Relaxed structures from a DFT study of an ordered monolayer of the phosphonic acid C6H2F5O3P (R-PO(OH)2 → RPO3H* + H*, R = pentafluorophenyl, H* on a surface anion) on bare monoclinic HfO2(001)

They can include metastable forms, forms that only their symmetry keeps from distorting, and reference structures, such as a clean host or a free molecule. Many lattices were held, and may come from another functional. Learned potentials proposed many of the starting structures, and made any amorphous part.

A slab (6 C, 5 F, 2 H, 16 Hf, 35 O and 1 P atoms), relaxed in rev-vdW-DF2 with the first 12 atoms held:
65
Lattice="10.179 0 0 0 5.1842 0 0 0 36" pbc="T T F"
O 4.043 3.686 1
O 9.132 3.686 1
O 1.29 1.035 1.263
O 6.38 1.035 1.263
Hf 2.806 4.949 1.895
Hf 7.896 4.949 1.895
Hf 0.106 2.399 2.099
Hf 5.196 2.399 2.099
O 1.55 3.67 2.667
O 6.64 3.67 2.667
O 3.633 1.3 2.998
O 8.723 1.3 2.998
O 3.934 3.966 3.576
O 9.025 3.969 3.568
O 0.862 1.612 4.012
O 5.967 1.584 3.985
Hf 2.478 2.809 4.471
Hf 7.57 2.799 4.454
Hf 4.735 0.232 4.825
Hf 9.842 0.213 4.833
O 6.298 4.144 5.304
O 1.264 4.193 5.282
O 3.17 1.293 5.746
O 8.275 1.298 5.738
O 8.684 3.838 6.12
O 3.619 3.842 6.171
O 0.429 0.94 6.717
O 5.546 1.028 6.655
Hf 7.131 4.937 7.07
Hf 2.099 4.968 7.103
Hf 4.359 2.412 7.52
Hf 9.411 2.39 7.462
O 0.867 3.551 7.884
O 5.876 3.679 8.058
O 7.828 1.268 8.36
O 2.786 1.352 8.395
O 8.296 3.88 8.679
O 3.17 4.001 8.816
O 5.147 1.556 9.343
O 10.11 1.735 9.391
Hf 6.845 2.708 9.811
Hf 1.611 2.789 9.757
Hf 8.876 0.189 9.984
Hf 3.778 0.323 10.153
O 0.475 4.38 10.591
O 2.147 1.147 10.831
H 1.123 5.116 10.877
O 7.65 1.348 10.954
O 5.279 3.864 10.993
O 7.871 3.964 11.17
O 2.926 3.662 11.408
O 4.485 1.579 11.912
P 4.278 3.078 11.92
H 7.377 4.349 11.916
F 6.321 5.089 13.356
C 4.399 3.672 13.627
F 2.509 2.305 14.111
C 5.294 4.63 14.109
C 3.404 3.236 14.514
C 5.179 5.168 15.39
F 6.039 0.932 15.813
C 3.279 3.74 15.804
C 4.166 4.725 16.238
F 2.31 3.296 16.625
F 4.05 0.055 17.472

A slab (6 C, 5 F, 2 H, 16 Hf, 35 O and 1 P atoms), relaxed in rev-vdW-DF2 with the first 12 atoms held:
65
Lattice="5.0895 0 0 0 10.3684 0 0 0 36" pbc="T T F"
O 4.043 3.686 1
O 4.043 8.87 1
O 1.29 1.035 1.263
O 1.29 6.219 1.263
Hf 2.806 4.949 1.895
Hf 2.806 10.133 1.895
Hf 0.106 2.399 2.099
Hf 0.106 7.583 2.099
O 1.55 3.67 2.667
O 1.55 8.854 2.667
O 3.633 1.3 2.998
O 3.633 6.484 2.998
O 3.932 3.967 3.585
O 3.937 9.149 3.566
O 0.873 1.6 3.991
O 0.867 6.787 4.005
Hf 2.472 2.81 4.466
Hf 2.484 7.989 4.462
Hf 4.745 0.223 4.821
Hf 4.748 5.409 4.835
O 1.246 4.176 5.287
O 1.243 9.366 5.273
O 3.188 6.483 5.736
O 3.171 1.306 5.767
O 3.607 9.031 6.141
O 3.606 3.839 6.182
O 0.434 0.985 6.65
O 0.452 6.145 6.7
Hf 2.067 4.935 7.106
Hf 2.065 10.15 7.078
Hf 4.284 2.349 7.495
Hf 4.34 7.577 7.483
O 0.846 3.527 7.929
O 0.852 8.796 7.929
O 2.824 6.416 8.35
O 2.731 1.264 8.464
O 3.226 9.071 8.725
O 3.213 3.878 8.87
O 0.096 1.524 9.242
O 0.012 6.914 9.39
Hf 1.548 2.772 9.775
Hf 1.658 8.082 9.839
Hf 3.98 0.06 10.042
Hf 3.863 5.486 10.028
O 0.793 4.612 10.378
O 0.326 9.333 10.653
H 1.38 5.341 10.763
O 2.491 6.589 10.924
O 3.089 1.809 11.071
O 2.701 9.447 11.297
O 0.401 2.355 11.681
O 3.575 4.151 11.689
H 1.953 9.836 11.789
P 4.04 2.723 11.962
F 0.217 0.556 13.73
C 3.653 2.297 13.673
F 1.895 3.925 13.822
C 4.314 1.251 14.335
C 2.614 2.929 14.375
C 3.985 0.864 15.632
C 2.263 2.549 15.668
F 4.663 10.242 16.241
C 2.949 1.515 16.301
F 1.252 3.172 16.31
F 2.614 1.147 17.545
